DFT results

Calculations on a substitutional Zr impurity at the Y site in monoclinic Cu1 S1 Te1 Y1 in P21/c, monoclinic (in the growth regime where the defect forms most readily) with r2SCAN with HSE06 band edges yield a formation energy with Fermi level at valence band top (charge +1) of 0.48 eV, a formation energy with Fermi level at valence band top (charge 0) of 1.47 eV and a formation energy with Fermi level at valence band top (charge -1) of 2.80 eV.